* zinc-blende GaSb [#216], gallium-site nickel (Ni_Ga): r2SCAN+rVV10 (remark: this charge state isn't settled) QTAIM charge of the Ni atom with the defect in the 0 charge state -0.08 e, QTAIM charge of the Ni atom with the defect in the -2 charge state -0.17 e
* TiN (100), bare, butyl(dimethylamino)dimethylsilane adsorbed, in-plane cell area 1.16 nm², pressure of the gas 10 Pa: transition-state theory on r2SCAN+rVV10 (remark: not checked against measurements; crowded by its periodic images) base-10 logarithm of the equilibrium fractional coverage of the intact adsorbate at 250 °C, without reactions -2.3
* gas-phase dissociative electron attachment e⁻ + Si(NEt2) → Si⁻ + NEt2: r2SCAN-D4//ωB97X-D3(BJ) (remark: not checked against measurements) thermodynamic threshold energy at 0 K 2.21 eV
* rock-salt MgO, magnesium-site arsenic (As_Mg), in the q = +1 charge state: DFT-PBEsol interatomic separation r(As-O) for the 6 O atoms closest to As 2.13 Å, force constant k of the As–O stretch (6 nearest O atoms) 0.9 eV/Å²
* electron-impact fragmentation of C2H3Cl gas into the cation C2H3⁺ and the atomic anion Cl⁻, parent molecule: chloroethylene: B2GP-PLYP-D3(BJ)//ωB97X-D3(BJ) (remark: not checked against measurements) thermodynamic threshold energy at 0 K 9.03 eV
* alpha-quartz SiO2 [#154], boron–aluminum defect pair (B_Si–Al_Si), charge -1, C1 symmetry, local vibrational mode: the only one, in a phonon gap: RPBE at r2SCAN's lattice (remark: its lab check passed, but had no case like this; may lie within the host's longitudinal optical band) ω_harm 850 cm⁻¹
* CH3OH* → CH2OH* + H* on Rh(111) precovered with 3.0 CH2CHCH2/nm², slab area 1.01 × 10⁻¹⁴ cm² per cell: harmonic transition-state theory on optB88-vdW//rev-vdW-DF2 (remark: the same calculation in rev-vdW-DF2 missed its lab check on clean surfaces' barriers; any barrier to entering the layer is left out) common logarithm of the reaction probability per surface collision from the gas phase at 300 °C, layer blocking not included -5.0
* B at the Σ = 5 (310)[001] symmetric tilt grain boundary in bcc Mo, 1.27 solute atoms/nm²: DFT (r2SCAN) (remark: this method missed its lab check) minimum segregation energy over all sites, relative to the most stable bulk Mo site (negative if bound) -3.37 eV